Calculated properties

We ran AM05 on neutral N_i in ZrRuAu2 (P4/mmm) (32-atom cell) and found that its density of states within about 0.4 eV of the Fermi energy is 0.327 states/eV per atom.
When Ti3N (R-3c) is calculated with r2SCAN, the density of states within about 0.4 eV of the Fermi energy is 0.724 states/eV per atom.
When CaLa3Ti4O12 (Pm) is calculated with TASK, the density of states within about 0.4 eV of the Fermi energy is 0.398 states/eV per atom.
We ran HSE06 on Nb_Ti in TiCu2 (P6/mmm) (1 in 9) and found that its density of states within about 0.4 eV of the Fermi energy is 0.500 states/eV per atom.
When Zr_Ti (site 4 of 4) in Hf2Ti4NbN7 (I4mm) (25% Zr) is calculated with HSE06, the density of states within about 0.4 eV of the Fermi energy is 0.317 states/eV per atom.
We ran PBEsol on neutral Li_i in LaNiO3 (Imma) (40-atom cell) and found that its density of states within about 0.4 eV of the Fermi energy is 0.363 states/eV per atom, its net spin magnetisation per cell is 0.000 μB and its highest spin magnetic moment among all atomic sites is 0.000 μB.
We ran r2SCAN on Ir2Ni5Pt7Ag2 (I-42m) (remark: doubtful) and found that its density of states within about 0.4 eV of the Fermi energy is 0.994 states/eV per atom, its highest spin magnetic moment among all atomic sites is 0.996 μB and its mixing energy relative to IrNi6Ag and IrPt6Ag in the P4/mmm structure is -37.39 meV per atom.
We ran OFR2 on neutral C_i in Ni2H (P-3m1) (27-atom cell) and found that its density of states within about 0.4 eV of the Fermi energy is 1.048 states/eV per atom, its net spin magnetisation per cell is 0.002 μB and its highest spin magnetic moment among all atomic sites is 0.001 μB.
We ran PBEsol on neutral Ta_Fe in TaFeAs (Pnma) (24-atom cell) and found that its density of states within about 0.4 eV of the Fermi energy is 0.622 states/eV per atom.
When Te_Se (3-fold site) in Sb8Se3 (C2/m) (1 in 9) is calculated with HSE06+D3(BJ), the density of states within about 0.4 eV of the Fermi energy is 0.121 states/eV per atom.
We ran PBEsol on Nb_Hf in ordered Hf0.25Zr0.75N (P-6m2) (1 in 4) and found that its density of states within about 0.4 eV of the Fermi energy is 0.278 states/eV per atom.
We ran PBEsol on Cu_Zn in PtAu2Zn (P4mm) (1 in 8) and found that its density of states within about 0.4 eV of the Fermi energy is 0.303 states/eV per atom.
When Y_Cr in TiCr2 (Fd-3m) (1 in 16) is calculated with BEEF-vdW, the density of states within about 0.4 eV of the Fermi energy is 0.892 states/eV per atom.
When Ga_Pt (next to 1 Au and 11 Pt) in Pt8Au (I4/mmm) (1 in 24) is calculated with r²SCAN+SOC, the density of states within about 0.4 eV of the Fermi energy is 1.136 states/eV per atom.
We ran PBEsol on YRuRh2C (Cmmm) and found that its density of states within about 0.4 eV of the Fermi energy is 0.534 states/eV per atom.
When Hf3Ru2Ni (P4/mmm) is calculated with HSE06, the density of states within about 0.4 eV of the Fermi energy is 0.501 states/eV per atom.
We ran PBEsol on Pd_Ge in Ni2Ge (P6_3/mmc) (1 in 12) and found that its density of states within about 0.4 eV of the Fermi energy is 0.634 states/eV per atom.
We ran HSE06 on a neutral Ru vacancy (next to 3 Al, 3 Ni, 3 Ru and 5 Ti) in Ti2Ru2NiAl (P3m1) (36-atom cell) and found that its density of states within about 0.4 eV of the Fermi energy is 0.530 states/eV per atom.
We ran r2SCAN on TiNi2Ga (P4/mmm) and found that its density of states within about 0.4 eV of the Fermi energy is 0.719 states/eV per atom.
We ran HSE06 on Na substituting for Nb (12-fold site) in Nb3B4 (C2/m) (1 in 15) and found that its density of states within about 0.4 eV of the Fermi energy is 0.181 states/eV per atom.
We ran PBEsol on a vanadium-on-Zr substitution in Zr3Mo3N4 (R32) (1 in 12) and found that its density of states within about 0.4 eV of the Fermi energy is 0.541 states/eV per atom.
When neutral V_Ir (7-fold site) in La3Ir7Cu2 (C2/m) (36-atom cell) is calculated with optPBE-vdW, the density of states within about 0.4 eV of the Fermi energy is 0.674 states/eV per atom.
When a vanadium-on-Pd substitution (site 1 of 2) in D022 TaPd3 (1 in 27) is calculated with r²SCAN+D3(BJ), the density of states within about 0.4 eV of the Fermi energy is 0.426 states/eV per atom, the spin polarisation of the electronic states near the Fermi level is 1.78 %, the net spin magnetisation per cell is 1.677 μB and the highest spin magnetic moment among all atomic sites is 1.214 μB.
We ran r2SCAN on Fe_Al (next to 4 Rh and 4 Ru) in Ru2Rh3CoAl6 (Fmmm) (1 in 12) and found that its density of states within about 0.4 eV of the Fermi energy is 0.289 states/eV per atom, its spin polarisation of the electronic states near the Fermi level is 8.57 %, its net spin magnetisation per cell is 4.776 μB and its highest spin magnetic moment among all atomic sites is 3.301 μB.
When As_S in Sc2CS (P6_3/mmc) (1 in 8) is calculated with HSE12s+SOC, the density of states within about 0.4 eV of the Fermi energy is 0.103 states/eV per atom.
We ran N12 on Al substituting for Ge (site 4 of 5) in Ge5Si2C (Pm) (2.5% Al) and found that its density of states within about 0.4 eV of the Fermi energy is 0.128 states/eV per atom.
We ran PBEsol on neutral V_Cu (site 1 of 2) in TiCu6Al6 (C2/m) (26-atom cell) and found that its density of states within about 0.4 eV of the Fermi energy is 0.354 states/eV per atom.
When Ga_Si in NiSiP2 (P3m1) (1 in 9) is calculated with r2SCAN, the density of states within about 0.4 eV of the Fermi energy is 0.367 states/eV per atom.
We ran HSE06 on neutral Pt_Ir (5-fold site) in Zr2Ir3PtSi4 (P-4m2) (30-atom cell) and found that its density of states within about 0.4 eV of the Fermi energy is 0.264 states/eV per atom.
We ran LDA on neutral O_i in Ti2Pt9Ge (P4/mmm) (24-atom cell) and found that its density of states within about 0.4 eV of the Fermi energy is 0.605 states/eV per atom.
We ran vdW-DF-cx on Cu_Pt in IrPtGe (F-43m) (1 in 8) and found that its density of states within about 0.4 eV of the Fermi energy is 0.331 states/eV per atom.
When Au3Zn7Cu (Cm) is calculated with HSE06, the density of states within about 0.4 eV of the Fermi energy is 0.185 states/eV per atom and the mixing energy relative to Au3Cu8 and Au3Zn8 in the C2/m structure is -33.81 meV per atom.